At the hybrid DFT (HSE06) level, Mg2WTeO8 [P2] shows a ΔH$_{mix}$ relative to MgWO$_{4}$ (P2/c) and MgTeO$_{4}$ (P2/c) of -3.463 meV/atom.